DFT results

- amorphous Si9Se91: r2SCAN with HSE06's shift (remark: a learned potential made the glass; this method failed a lab check: Tauc gap, between like materials) calculated Tauc gap 1.424 eV
- amorphous Al67B33 oxide: r2SCAN+rVV10 (remark: a learned potential made the glass) density 2.816 g/cm³, Young's modulus 116.621 GPa, mean coordination of the cations 4.096, mean bond length 1.704 Å, formation energy -2.983 eV/atom